## PbSbO₂I [P2₁/m], (110) surface, t_film = 11.0 Å
DFT (r2SCAN) results
remark: doubtful: it includes the strain energy of another functional's geometry
surface energy σ: 0.34 J m⁻²

## Ga2SnBi2 [I4/mmm], (101) surface, 7.5 Å film
hybrid DFT (HSE06) results
remark: doubtful: it includes the strain energy of another functional's geometry
surface energy σ: 0.26 J m⁻²

## LaCrOSe2 [C2/m], (010) surface, 5.8 Å film
DFT (PBEsol) results
surface energy σ: 1.06 J m⁻²

## U2RhC2 [I4/mmm], (001) surface, 12.3 Å film
CHGNet 0.3.0 (machine-learned potential) results
surface energy σ: 1.61 J m⁻²

## Pt5Ni4 [I4/mmm], (110) surface, 11.3 Å film
DFT (r2SCAN) results
surface energy σ: 1.99 J m⁻²

## lithium orthoniobate [Pmn2₁], (110) surface, t_film = 8.5 Å
DFT (PBEsol) results
surface energy σ: 0.49 J m⁻²

## Rb₂AgCoCl₆ [P-3m1], (10-10) surface, t_film = 11.8 Å
DFT (r2SCAN) results
surface energy σ: 0.13 J m⁻²

## AuZn₄Ga [P4/mmm], (110) surface, t_film = 9.7 Å
DFT (r2SCAN) results
surface energy σ: 0.50 J m⁻²

## Na₂Fe₂OSe₂ [I4/mmm], (100) surface, t_film = 8.0 Å
HSE12s results
remark: doubtful: it includes the strain energy of another functional's geometry
surface energy σ: 0.72 J m⁻²

## LuFe₂Si₂ [I4/mmm], (100) surface, t_film = 7.7 Å
HSE12s results
remark: doubtful: it includes the strain energy of another functional's geometry
surface energy σ: -0.66 J m⁻²

## AcZnPO [P4/nmm], (100) surface, t_film = 14.3 Å
hybrid DFT (HSE06) results
surface energy σ: 0.89 J m⁻²

## Pt6Zn8Al [R-3], (10-11) surface, 11.7 Å film
DFT (r2SCAN) results
surface energy σ: 1.36 J m⁻²